Computed values

DFT-r2SCAN run on Mn2N (P-31m), neutral Mn vacancy, 27-atom cell, Mn-rich (remark: doubtful) finished: formation energy = 1.42 eV